Q: What does GGA-PBEsol give for a (010)-oriented surface of ZrAgAl in #63 (8.0 Å slab)?
A: The calculated band gap is 0.00 eV.

Q: What does r²SCAN give for a Zn substitutional on Cu (next to 12 Co, 3 Cu and 1 Nb) in TiNbCo8Cu2 in #8 (1/6 substitution) (remark: doubtful)?
A: The a-axis lattice constant is 8.134 angstrom, the lattice parameter b is 4.700 angstrom, the lattice parameter c is 8.152 angstrom, the mean dopant-site bond length (CN = 16) is 2.772 angstrom and the relative change in mean atomic volume is 0.370 %.

Q: What does HSE give for a neutral Cr vacancy in HfMoCr4 in F-43m (24-atom cell, from the pure elements) (remark: doubtful: it includes the strain energy of another functional's geometry)?
A: The energy of formation is 1.92 eV.

Q: What does GGA-PBEsol give for HfPt2Si2 in #139?
A: The D(E) averaged from about 0.2 eV below to about 0.2 eV above E_F is 0.601 states/eV per atom.

Q: What does optB88-vdW give for the (101) surface of SrRuGa in P4/nmm (15.1 Å film)?
A: The D(E) averaged from about 0.2 eV below to about 0.2 eV above E_F is 0.583 states/eV per atom.

Task: estimate the MS-B86bl result for a (110)-oriented surface of NdCu2In in #225 (4.7 Å slab).
Answer: work function 2.56 eV

Task: estimate the r²SCAN result for Fe substituting for Pd (next to 8 Pd and 4 Ta) in TaPd6Te in P4/mmm (1 in 24).
Answer: D(E) averaged from about 0.4 eV below to about 0.4 eV above E_F 0.507 states/eV per atom, spin polarization P close to the Fermi level -11.38 %, net spin magnetization integrated over the cell 2.83 μB and highest spin moment of any atom 3.068 μB

Task: estimate the GGA-PBEsol result for a (100)-oriented surface of ordered In0.6Ga0.4Te in #139 (8.6 Å slab) (remark: doubtful).
Answer: D(E) averaged from about 0.2 eV below to about 0.2 eV above E_F 0.384 states/eV per atom